Calculated properties

r²SCAN run on orthorhombic Pd2Sr2Ge3 (Cmcm) finished: E_f = -0.66 eV atom⁻¹
r²SCAN run on La2IrGe3 (P6/mmm) finished: E_f = -0.94 eV atom⁻¹
r²SCAN run on monoclinic Rh2Ni5Cr5 (C2/m) finished: E_f = 0.02 eV atom⁻¹
r²SCAN run on Ca2EuCu2O4Cl2 (I4/mmm) finished: E_f = -2.25 eV atom⁻¹
r²SCAN+rVV10 run on tetragonal CuSr2O2ICl (I4mm) finished: E_f = -2.22 eV atom⁻¹
r²SCAN+rVV10 run on triclinic C6H6N4O3Pb (P-1) finished: E_f = -0.31 eV atom⁻¹
r²SCAN run on tetragonal RuCo3La2As4 (P-4m2) finished: E_f = -0.76 eV atom⁻¹
r²SCAN run on cubic GaRhRuFe (F-43m) finished: E_f = -0.41 eV atom⁻¹
r²SCAN run on BaCo2GeAs (I4mm) finished: E_f = -0.48 eV atom⁻¹
r²SCAN run on tetragonal CuSmOTe (P4/nmm) finished: E_f = -2.02 eV atom⁻¹
r²SCAN+rVV10 run on C11H15CrN2O10 (C2/c) finished: E_f = -0.71 eV atom⁻¹
r²SCAN+rVV10 run on triclinic Ba(AsF6)2 (barium hexafluoroarsenate) (P-1) finished: E_f = -2.79 eV atom⁻¹
r²SCAN run on monoclinic TlK2Cs3F6 (C2/m) finished: E_f = -2.69 eV atom⁻¹
r²SCAN run on orthorhombic NiMg5Nd (Cmcm) finished: E_f = -0.13 eV atom⁻¹
r²SCAN run on monoclinic Pd2YLa (P21/m) finished: E_f = -0.88 eV atom⁻¹
r²SCAN run on TaRh3Ga2 (P4/mmm) finished: E_f = -0.70 eV atom⁻¹
r²SCAN run on monoclinic U2Li3NaSe6 (C2/m) finished: E_f = -1.50 eV atom⁻¹
r²SCAN+rVV10 run on orthorhombic AgRb2BrCl3 (Amm2) finished: E_f = -1.50 eV atom⁻¹
r²SCAN run on rhombohedral Sc2Rb3F9 (R-3c) finished: E_f = -3.75 eV atom⁻¹
r²SCAN run on monoclinic Zr6C3ON2 (C2/m) finished: E_f = -1.68 eV atom⁻¹
r²SCAN run on monoclinic HfCe2Na3S6 (C2/m) finished: E_f = -1.92 eV atom⁻¹
r²SCAN run on rhombohedral Ge3Ir2Te3 (R-3) finished: E_f = -0.40 eV atom⁻¹
r²SCAN run on Rb3AuF7 (P4/mbm) finished: E_f = -2.19 eV atom⁻¹
r²SCAN run on orthorhombic SnInPt2 (Pmmn) finished: E_f = -0.63 eV atom⁻¹